compound	space group	case	experimental value	theory	remark	γ_surf [J/m^2]
(110)-oriented Au₃Sc surface	I4/mmm, #139	-	-	DFT-r2SCAN	-	1.27
(010)-oriented ordered Zr₀.₂₅Ti₀.₇₅O₂ surface	P2, #3	-	-	DFT-r2SCAN	-	1.15
(0001)-oriented TiO₂ surface	P3̄1m, #162	-	TiO2 (rutile, P42/mnm): mean surface energy 2.2 J/m² (calorimetry)	DFT-r2SCAN	-	0.79
(101̄)-oriented TaAs₂ surface	C2/m, #12	-	-	r2SCAN+rVV10	-	1.39
(110)-oriented Ga₃LaSrO₇ surface	Cmm2, #35	-	-	DFT-r2SCAN	-	1.53
(100)-oriented Bi₂Rh₂Sr surface	P4/nmm, #129	-	-	DFT-r2SCAN	-	0.64
(101̄0)-oriented Hg₃Ag surface	P6̄m2, #187	-	-	DFT (LDA)	-	0.47
(001)-oriented Rh₂CrFe₂LiO₈ surface	P4₃2₁2, #96	-	-	r2SCAN+U	-	1.66
(111)-oriented InLi₃P₂ surface	I4̄2d, #122	-	-	DFT-r2SCAN	may be polar	0.68
IrB	P-6m2	(21-30) surface	-	DFT-r2SCAN	-	2.17
CdZnSb4	F222	(110) surface	-	r2SCAN+rVV10	-	0.53
(001)-oriented ordered CdTe₀.₂₅Se₀.₇₅ surface	Pmm2, #25	-	-	r2SCAN+rVV10	-	0.54
(211̄)-oriented Th₃PbO₈ surface	P4/nbm, #125	-	-	DFT-r2SCAN	-	0.93
La2TiNbO3N3	Pm	(10-1) surface	-	DFT-r2SCAN	-	1.36
(103)-oriented MgGe₃P₂ surface	I4̄m2, #119	-	-	DFT-r2SCAN	-	0.85
(0001)-oriented Be₃Pd₂Zr surface	P6/mmm, #191	-	-	r2SCAN+rVV10	-	2.20